First-principles data

With RPBE, we obtain for Co solute at the Σ5(310)[001] STGB in fcc Cu (1 solute atom per 0.81 nm²) (remark: the same calculation in r2SCAN missed its lab check) a lowest segregation energy, referenced to a substitutional site in bulk Cu (negative values favour segregation) of 0.07 eV.
With DFT-PBEsol, we obtain for In at the Cu(111)/Ta-terminated rock-salt TaN(111) coincidence interface (1 solute per 0.72 nm², 13:9 surface unit cell match, twist angle 13.9°, TaN strain -2.3% and -2.3%) (remark: not checked against measurements; an idealized interface, with no sites tried inside the TaN; the partner has distorted) a lowest segregation energy, referenced to a substitutional site in bulk Cu (negative values favour segregation) of -0.30 eV.